Calculated properties

According to r2SCAN, cobalt substituting for gallium in CuAu-ordered GaAlAs2 [P-4m2, tetragonal] (an ordered alloy) has a Bader charge of the Co atom (defect charge -1) of 0.56 e. According to DD-r2SCAN + one-dimensional multiphonon theory with HSE06 coupling, Cd on Ga's site next to a vacancy of Ga in wurtzite GaN [P63mc] (net spin 3 μB at charge -1 and 2 μB at charge -2) (remark: the spin is unsure; the pair isn't bound at some charges; from an extrapolated curve; other routes probably dominate; such values missed their lab check badly, and real capture can be far faster) has a direct multiphonon capture cross-section at 300 K (hole capture at charge -2) of 4.3e-22 cm².